First-principles data

We ran DFT (r2SCAN) on tetragonal Sc4Sb2O [I4/mmm] and found that its E_form is -1.57 eV per atom.
We ran DFT (r2SCAN) on orthorhombic ordered LiGa0.5Al0.5O2 [Pmn21] and found that its E_form is -2.58 eV per atom.